Computed values

Q: What does PBE0-D3(BJ)//ωB97X-D3(BJ) give for the reaction BH$_{2}$(PH$_{3}$)(g) + e⁻ → BH(PH$_{3}$)⁻(g) + H(g) (remark: not checked against measurements)?
A: The thermochemical threshold energy at 0 K is 3.68 eV.

Q: What does B2GP-PLYP-D3(BJ)//ωB97X-D3(BJ) give for the SnCl(OH$_{2}$)⁺ + Cl + 2e⁻ channel in electron ionization of gaseous SnCl$_{2}$(OH$_{2}$) (remark: not checked against measurements)?
A: The thermochemical threshold energy at 0 K is 10.39 eV.

Q: What does B2GP-PLYP-D3(BJ)//ωB97X-D3(BJ) give for the gas-phase dissociative electron attachment e⁻ + W(C6H6)(CO)2 → W(CO)2⁻ + C6H6 (remark: not checked against measurements)?
A: The thermochemical threshold energy at 0 K is 2.22 eV.

Task: estimate the B2GP-PLYP-D3(BJ)//ωB97X-D3(BJ) result for the gas-phase dissociative ionization e⁻ + Ir(CNMe) → Ir + CNMe⁺ + 2 e⁻ (CNMe: methyl isocyanide) (remark: not checked against measurements).
Answer: thermochemical threshold energy at 0 K 14.23 eV

Task: estimate the r2SCAN-D4//ωB97X-D3(BJ) result for the gas-phase dissociative ionization e⁻ + Co(CO)2(NO)(NCMe) → Co(CO)2(NO)⁺ + MeCN + 2 e⁻ (NCMe: acetonitrile) (remark: not checked against measurements).
Answer: thermochemical threshold energy at 0 K 9.27 eV

Q: What does PBE0-D3(BJ)//ωB97X-D3(BJ) give for the gas-phase dissociative ionization e⁻ + SnMe2(OMe) → SnMe(OMe) + CH3⁺ + 2 e⁻ (remark: not checked against measurements)?
A: The thermochemical threshold energy at 0 K is 11.27 eV.

Q: What does B2GP-PLYP-D3(BJ)//ωB97X-D3(BJ) give for the gas-phase dissociative electron attachment e⁻ + InMe2(OSiMe3) → InMe(OSiMe3)⁻ + CH3 (remark: not checked against measurements)?
A: The thermochemical threshold energy at 0 K is 0.64 eV.

Q: What does PBE0-D3(BJ)//ωB97X-D3(BJ) give for the gas-phase dissociative electron attachment e⁻ + IrMeF2 → IrF2⁻ + CH3 (remark: not checked against measurements)?
A: The thermochemical threshold energy at 0 K is -0.04 eV.

Q: What does r2SCAN-D4//ωB97X-D3(BJ) give for the gas-phase EI fragmentation pathway GeCl$_{3}$(OH) + e⁻ → GeCl$_{2}$(OH) + Cl⁺ + 2e⁻ (remark: not checked against measurements)?
A: The thermochemical threshold energy at 0 K is 16.81 eV.

Task: estimate the CCSD(T)//ωB97X-D3(BJ) result for the gas-phase dissociative electron attachment e⁻ + AlH2 → AlH⁻ + H (remark: not checked against measurements).
Answer: thermochemical threshold energy at 0 K 1.82 eV

Q: What does r2SCAN-D4//ωB97X-D3(BJ) give for the gas-phase dissociative ionization e⁻ + MoCl3(NEt2) → MoCl2(NEt2) + Cl⁺ + 2 e⁻ (remark: not checked against measurements)?
A: The thermochemical threshold energy at 0 K is 16.64 eV.

Q: What does CCSD(T)//ωB97X-D3(BJ) give for the gas-phase DEA reaction CF$_{2}$ClCF$_{2}$Cl + e⁻ → CF$_{2}$ClCFCl + F⁻ (parent molecule: 1,2-dichlorotetrafluoroethane) (remark: not checked against measurements)?
A: The thermochemical threshold energy at 0 K is 1.60 eV.

Task: estimate the CCSD(T)//ωB97X-D3(BJ) result for the reaction NbFCl(g) + e⁻ → NbF⁻(g) + Cl(g) (remark: not checked against measurements; a ground state's spin is unsure).
Answer: thermochemical threshold energy at 0 K 4.14 eV

Q: What does B2GP-PLYP-D3(BJ)//ωB97X-D3(BJ) give for the gas-phase ion-pair formation e⁻ + mmp → Me2CO⁺ + CH2OMe⁻ (rearranged) + e⁻ (parent molecule: 1-methoxy-2-methyl-2-propoxyl radical) (remark: not checked against measurements)?
A: The thermochemical threshold energy at 0 K is 7.71 eV.

Q: What does PBE0-D3(BJ)//ωB97X-D3(BJ) give for the gas-phase dissociative electron attachment e⁻ + InO(OH) → InO + OH⁻ (remark: not checked against measurements)?
A: The thermochemical threshold energy at 0 K is 1.26 eV.

Q: What does ωB97M-V//ωB97X-D3(BJ) give for the reaction ZrCl(NH$_{2}$)$_{3}$(g) + e⁻ → ZrCl(NH$_{2}$)$_{2}$⁻(g) + NH$_{2}$(g) (remark: not checked against measurements)?
A: The thermochemical threshold energy at 0 K is 3.79 eV.

Q: What does PBE0-D3(BJ)//ωB97X-D3(BJ) give for the gas-phase dissociative electron attachment e⁻ + Zr(NMe2)2(OH)2 → Zr(NMe2)2(OH) + OH⁻ (remark: not checked against measurements)?
A: The thermochemical threshold energy at 0 K is 3.66 eV.

Task: estimate the r2SCAN-D4//ωB97X-D3(BJ) result for the Fe(CO)$_{3}$⁺ + F + 2e⁻ channel in electron ionization of gaseous FeF(CO)$_{3}$ (remark: not checked against measurements; a ground state's spin is unsure).
Answer: thermochemical threshold energy at 0 K 12.02 eV

Task: estimate the PBE0-D3(BJ)//ωB97X-D3(BJ) result for the reaction PtBr$_{2}$(CO)(g) + e⁻ → PtBr$_{2}$⁻(g) + CO(g) (remark: not checked against measurements).
Answer: thermochemical threshold energy at 0 K -1.64 eV

Q: What does ωB97M-V//ωB97X-D3(BJ) give for the reaction ZrCl$_{4}$(AsH$_{3}$)(g) + e⁻ → ZrCl$_{3}$(AsH$_{3}$)⁻(g) + Cl(g) (remark: not checked against measurements)?
A: The thermochemical threshold energy at 0 K is 3.36 eV.

Q: What does ωB97M-V//ωB97X-D3(BJ) give for the gas-phase dissociative electron attachment e⁻ + CF3CF2CHF2 → n-C3F7⁻ + H (parent molecule: 1,1,1,2,2,3,3-heptafluoropropane) (remark: not checked against measurements)?
A: The thermochemical threshold energy at 0 K is 2.30 eV.

Task: estimate the ωB97M-V//ωB97X-D3(BJ) result for the CHF$_{2}$CF$_{2}$CHF⁺ + H + 2e⁻ channel in electron ionization of gaseous CHF$_{2}$CF$_{2}$CH$_{2}$F (parent molecule: 1,1,2,2,3-pentafluoropropane).
Answer: thermochemical threshold energy at 0 K 13.37 eV

Q: What does B2GP-PLYP-D3(BJ)//ωB97X-D3(BJ) give for the MoO⁺ + F + 2e⁻ channel in electron ionization of gaseous MoOF (remark: not checked against measurements; a ground state's spin is unsure)?
A: The thermochemical threshold energy at 0 K is 13.44 eV.

Task: estimate the r2SCAN-D4//ωB97X-D3(BJ) result for the gas-phase EI fragmentation pathway PbOCl$_{2}$ + e⁻ → PbOCl + Cl⁺ + 2e⁻ (remark: not checked against measurements).
Answer: thermochemical threshold energy at 0 K 14.71 eV

Task: estimate the CCSD(T)//ωB97X-D3(BJ) result for the dissociative (e,2e) reaction of gas-phase ZnCl(NSi$_{2}$H$_{6}$) leading to neutral ZnCl and structurally rearranged NSi$_{2}$H$_{6}$⁺ (remark: not checked against measurements).
Answer: thermochemical threshold energy at 0 K 9.89 eV

Q: What does r2SCAN-D4//ωB97X-D3(BJ) give for the gas-phase EI fragmentation pathway CHClI + e⁻ → CHCl + I⁺ + 2e⁻ (remark: not checked against measurements; a ground state's spin is unsure)?
A: The thermochemical threshold energy at 0 K is 12.90 eV.

Task: estimate the r2SCAN-D4//ωB97X-D3(BJ) result for the gas-phase dipolar dissociation e⁻ + Pt(PF$_{3}$) → Pt⁺ + PF$_{3}$⁻ + e⁻ (remark: not checked against measurements; includes a large, rough spin-orbit shift).
Answer: thermochemical threshold energy at 0 K 12.59 eV

Task: estimate the PBE0-D3(BJ)//ωB97X-D3(BJ) result for electron-impact cracking of AlBr$_{3}$(CO) gas to AlBr$_{3}$⁺ + CO + 2e⁻ (remark: not checked against measurements).
Answer: thermochemical threshold energy at 0 K 10.80 eV

Task: estimate the ωB97M-V//ωB97X-D3(BJ) result for the gas-phase ion-pair formation e⁻ + SiH2(NEt2) → SiH(NEt2)⁺ + H⁻ + e⁻ (remark: not checked against measurements).
Answer: thermochemical threshold energy at 0 K 9.13 eV

Q: What does CCSD(T)//ωB97X-D3(BJ) give for the gas-phase EI fragmentation pathway SnClI$_{2}$ + e⁻ → SnI$_{2}$ + Cl⁺ + 2e⁻ (remark: not checked against measurements)?
A: The thermochemical threshold energy at 0 K is 14.96 eV.

Q: What does r2SCAN-D4//ωB97X-D3(BJ) give for the gas-phase dissociative electron attachment e⁻ + AlMe2(hfac) → AlMe(hfac)⁻ + CH3 (hfac: hexafluoroacetylacetonato) (remark: not checked against measurements; a ground state's spin is unsure)?
A: The thermochemical threshold energy at 0 K is 1.03 eV.

Task: estimate the PBE0-D3(BJ)//ωB97X-D3(BJ) result for the gas-phase dissociative electron attachment e⁻ + pyrrolidine → NC4H8 + H⁻ (remark: not checked against measurements).
Answer: thermochemical threshold energy at 0 K 3.08 eV